Simulation summary

## polar orthorhombic (Pca21) HfO2 with Ce on 6.25% of the cation sites, (111) film, +2% biaxial strain, Hf30Ce2O64 SQS cell, homogeneous polarization switching with polar and spacer layers interchanged
r²SCAN+rVV10 results
remark: not checked against measurements; another path to the same state is lower
barrier height for polarization switching: 59.6 meV per formula unit

## polar orthorhombic (Pca21) ZrO2 with Ce on 6.25% of the cation sites, stress-free, one quasi-random Zr30Ce2O64 cell, uniform polarization reversal with the polar and spacer layers swapping roles
r²SCAN+rVV10 results
remark: not checked against measurements
barrier height for polarization switching: 32.1 meV per formula unit
energy of the switched state referenced to the as-built state, dopants staying on the same sites: 0.0 meV per formula unit
half the switched polarization along c: 50.9 μC/cm²

## Ga-substituted polar orthorhombic ZrO2 with Ga on 6.25% of cation sites and 1.56% of the O sites vacant to compensate it, zero stress, single Zr30Ga2O63 SQS, homogeneous polarization switching via Pbcm, O ions crossing the cation planes
HSE06 on r²SCAN+rVV10 geometries results
remark: not checked against measurements
barrier height for polarization switching: 156.6 meV per formula unit

## Er-substituted polar orthorhombic HfO2 with Er on 6.25% of cation sites and 1.56% of the O sites vacant to compensate it, zero stress, single Hf30Er2O63 SQS, homogeneous polarization switching via Pbcm, O ions crossing the cation planes
GGA-PBEsol results
remark: not checked against measurements
barrier height for polarization switching: 165.6 meV per formula unit
energy of the switched state referenced to the as-built state, dopants staying on the same sites: 2.8 meV per formula unit
half the switched polarization along c: 67.0 μC/cm²

## w-GaN:B with B at 4.17% of cation sites, film orientation (0001), biaxial strain -1%, one Ga46B2N48 SQS, switching path: uniform, via layered hexagonal
GGA-PBEsol results
remark: not checked against measurements
barrier height for polarization switching: 560.2 meV per formula unit
energy of the switched state referenced to the as-built state, dopants staying on the same sites: 0.0 meV per formula unit

## polar orthorhombic (Pca21) Hf0.5Zr0.5O2 with Ce on 9.38% of the cation sites, zero stress, single Zr15Hf14Ce3O64 SQS, homogeneous polarization switching via Pbcm, O ions crossing the cation planes
r²SCAN+rVV10 results
remark: not checked against measurements
barrier height for polarization switching: 144.7 meV per formula unit
energy of the switched state referenced to the as-built state, dopants staying on the same sites: 0.0 meV per formula unit
half the switched polarization along c: 69.8 μC/cm²

## Al,F-codoped polar orthorhombic ZrO2 (Pca2₁) with Al on 3.12% of cation sites and F on 1.56% of anion sites, fully relaxed at zero stress, one Zr31AlO63F special quasirandom structure, uniform switching path that exchanges the polar and spacer layers
r²SCAN results
remark: not checked against measurements; another path to the same state is lower
barrier height for polarization switching: 67.2 meV per formula unit

## polar orthorhombic (Pca21) ZrO2 with Ge on 6.25% of the cation sites, (111) film at +2% biaxial strain, one quasi-random Zr30Ge2O64 cell, lowest unconstrained path found for polarization reversal in 32 formula units
r²SCAN results
remark: not checked against measurements; the polar phase is strongly distorted; the path passes a structure below both polar states
barrier height for polarization switching: 1.1 meV per formula unit